DFT results

TiAl₃Cu (space group Cm) was studied in r2SCAN meta-GGA (remark: doubtful: it includes the strain energy of another functional's geometry), where its formation enthalpy equals -0.2 eV/atom.